Computed values

Q: What does PET-OMAD-S (machine-learned potential) give for tetragonal ordered Ba<sub>0.5</sub>Sr<sub>0.5</sub>TiO<sub>3</sub> (space group P4mm, no. 99) (+2.4% axial strain along [100] at fixed cross-section)?
A: The frequency of the lowest Γ-point optical mode (negative values denote imaginary frequencies) is -209.3 cm^-1.

Task: estimate the PBEsol result for SiO2 (space group Pna21).
Answer: frequency of the lowest Γ-point optical mode (negative values denote imaginary frequencies) 95.13 cm^-1